DFT results

RuO2 (P42/mnm), +0.5% uniaxial strain along [001] by GGA-PBEsol => mean lateral strain ε_lat -0.184 %
zinc-blende InP (F-43m), +1% biaxial strain in the (110) plane by GFN1-xTB (tight binding) => energy relative to the unstrained structure 1.830 meV/atom, mean biaxial stress (tension positive) 1.109 GPa